LuScGe2 [Amm2, No. 38]; r2SCAN meta-GGA; E_form: -0.89 eV per atom
AgCuGa2O4 [P-6m2, No. 187]; LDA+U; theoretical bandgap energy: 1.22 eV
Ag2HgI4 (silver tetraiodomercurate) [P-42m, No. 111]; r2SCAN meta-GGA (remark: doubtful: it includes the strain energy of another functional's geometry); E_form: -0.47 eV per atom
B3AlP3As [Amm2, No. 38], under an applied pressure of 3 GPa; rSCAN; V/N: 14.0 Å³ per atom
TiRhCu [I4mm, No. 107]; HSE06 hybrid DFT; mean density of states in a window of roughly ±0.2 eV centred on EF: 0.188 states/eV per atom; avg. Fermi velocity vF: 4.956 10⁵ m/s
Zn4SnGe3N8 [P1, No. 1]; DFT (PBEsol) (remark: doubtful); direction-averaged optical dielectric constant: 6.520; directionally averaged long-wavelength refractive index: 2.553
Ba2Zn2BiSbF2 [P4mm, No. 99]; r2SCAN+SOC; V/N: 24.6 Å³ per atom
AlIn3NP3 [Cm, No. 8], under +2.4% shear between [100] and [010]; DFT (PBEsol); wavenumber of the lowest-lying optical phonon at the Brillouin zone centre (negative if imaginary): 52.04 1/cm